We ran r2SCAN meta-GGA on an O atom (bonded to 2 Ga and 1 Zn; 3.18 Å from the defect) at an O vacancy (charge +2; the missing O was bonded to 1 In and 2 Ga; nearest metals Ga at 2.4 Å, In at 2.5 Å, Ga at 2.9 Å, Ga at 2.9 Å and Ga at 3.3 Å) in In-Ga-Zn oxide (amorphous, 1:4:1 metal atomic ratio) (remark: not checked against measurements; a learned potential made the glass; without the cell's charged background, about 0.2 eV higher per unit of positive charge; with the core hole its sign may differ) and found that its initial-state O 1s binding-energy shift (relative to its element's mean in the defect-free film) is 0.23 eV and its initial-state O 1s binding-energy shift (relative to the same atom without the defect) is 0.21 eV.

We ran LAK on Ir3LaGe2 in P6/mmm (crystal structure from r2SCAN) and found that its ballistic conductance per area (across the (0001) plane) is 0.717 ×10¹⁵ S/m², its ballistic conductance per area (across the (10-10) plane) is 0.248 ×10¹⁵ S/m², its ballistic conductance per area (across the (11-20) plane) is 0.250 ×10¹⁵ S/m² and its ballistic conductance per area (across the (10-11) plane) is 0.603 ×10¹⁵ S/m².

When an overlayer of CN on Si-terminated Mo5Si3(110) (cell cross-section 1.01 nm^2) is calculated with rev-vdW-DF2, the work function (6.0 per nm²) is 7.61 eV, the mean Bader charge per adsorbate (6.0 per nm²) is -0.75 e, the work function (7.0 per nm²) is 7.93 eV and the mean Bader charge per adsorbate (7.0 per nm²) is -0.74 e.

When dissociative electron capture by gaseous TeI4 to give TeI3 + I⁻ is calculated with ωB97M-V//ωB97X-D3(BJ) (remark: not checked against measurements), the thermochemical threshold energy at 0 K is -1.97 eV.

When a nickel-on-silicon substitution in 4H-SiC (4H polytype, charge +1, spin 1/2, on the hexagonal site of Si, about Cs symmetry, nucleus: C with 4 Si at 1.88 to 1.89 Å, 4.74 Å from the atom with the most spin, mean of 2 alike) is calculated with PBEsol on HSE06 geometries, the isotropic ¹³C hyperfine coupling a is 6.15 MHz, the axial ¹³C hyperfine coupling b (A∥ = a + 2b) is 1.94 MHz and the net spin on the atom (in its Voronoi cell) is 0.017 electrons.

When gaseous GeCl3(OCH2CF3)⁻ (doublet, anion of: trichloro(2,2,2-trifluoroethoxy)germane) is calculated with ωB97X-D3(BJ), the largest Cl-Ge-O angle is 100 degrees.

We ran B2GP-PLYP-D3(BJ)//ωB97X-D3(BJ) on the gas-phase dissociative ionization e⁻ + GaCl3(OMe2) → GaCl2(OMe2)⁺ + Cl + 2 e⁻ (remark: not checked against measurements) and found that its thermochemical threshold energy at 0 K is 10.93 eV.

When cyclo[CH2CH2CH2CHCH]/C54-TiSi2(111), Si-terminated is calculated with RPBE//rev-vdW-DF2 (remark: the same calculation in rev-vdW-DF2 missed its lab check), the adsorption energy (negative if bound) is 0.27 eV and the formation energy (against CH4(g) and H2(g)) is 5.64 eV.

When interstitial Pt in MgO in Fm-3m (with the pure elements as reservoirs) is calculated with rev-vdW-DF2 with HSE06 band edges (remark: a lower state may be missing; not checked against measurements), the formation energy with Fermi level in mid gap is 10.66 eV and the most stable charge with Fermi level in mid gap is 0.00 e.

We ran LAK on r²SCAN geometries on Ge (Fd-3m) with In on 0.463% of the Ge sites (2.0×10²⁰ cm⁻³) (periodic array of neutral dopants, at the undoped r2SCAN lattice, no spin-orbit coupling, conduction band edge taken at L) (remark: the same calculation in HSE06 missed its lab check) and found that its rise of the absorption edge (undoped host with as many holes in rigid bands) is 0.282 eV, its optical effective mass (undoped host with as many holes in rigid bands) is 0.268 m_e and its unscreened plasma energy (undoped host with as many holes in rigid bands) is 1.02 eV.

When an O atom (bonded to 3 Ga; 3.49 Å from the defect) at an O vacancy (charge +2; the missing O was bonded to 3 Ga; nearest metals Ga at 1.7 Å, Ga at 2.0 Å, Ga at 2.0 Å, Ga at 3.0 Å and Ga at 3.5 Å) in glassy Ga2O3 is calculated with LAK on r²SCAN geometries (remark: such values missed their lab check; a learned potential made the glass; includes a lasting rearrangement of the glass), the quadrupole coupling C_Q of ¹⁷O is 5.48 MHz.

When polar orthorhombic (Pca21) ZrO2 with Al on 6.25% of the cation sites and compensating vacancies on 1.56% of the O sites (stress-free, one quasi-random Zr30Al2O63 cell) is calculated with r²SCAN+rVV10, the mean Born effective charge of Al is 3.37 e, the mean Born effective charge of Zr is 5.33 e and the mean Born effective charge of O is -2.64 e.